DFT results

Mo4BSi (P4/mcc) by optB88-vdW -> density of states within about 0.4 eV of the Fermi energy 0.713 states/eV per atom
W2B (I4/mcm), substitutional Fe on the W site, 6.25% Fe doping by BEEF-vdW -> density of states within about 0.4 eV of the Fermi energy 0.536 states/eV per atom, spin polarisation in the vicinity of the Fermi level -7.83 %, total spin magnetic moment of the cell 1.545 Bohr magnetons, largest atomic spin magnetic moment 1.662 Bohr magnetons
Zr10Ga3Bi3 (P-62m) by r2SCAN+D3(BJ)-ATM+SOC -> density of states within about 0.4 eV of the Fermi energy 0.591 states/eV per atom
Mg4AuSn (R-3m), neutral interstitial O atom, simulation box of 24 atoms by GGA-PBEsol -> density of states within about 0.4 eV of the Fermi energy 0.383 states/eV per atom
θ-Al2Cu (I4/mcm), substitutional Sb on the Al site, 6.25% Sb doping by r2SCAN+SOC -> density of states within about 0.4 eV of the Fermi energy 0.286 states/eV per atom
Ca2Pd2Si (Fdd2), substitutional Ta on the Ca site, 1-in-12 replacement by SG4 -> density of states within about 0.4 eV of the Fermi energy 0.513 states/eV per atom
Nb2MoVS8 (Pmm2), neutral Mo antisite on the Nb site (site 1 of 2), simulation box of 24 atoms by r2SCAN+D3(BJ) -> density of states within about 0.4 eV of the Fermi energy 0.272 states/eV per atom, spin polarisation in the vicinity of the Fermi level -23.63 %, total spin magnetic moment of the cell 3.892 Bohr magnetons, largest atomic spin magnetic moment 1.236 Bohr magnetons
Ca2LaAl9 (C2/m), neutral Ca vacancy, simulation box of 36 atoms by r2SCAN+D4 -> density of states within about 0.4 eV of the Fermi energy 0.435 states/eV per atom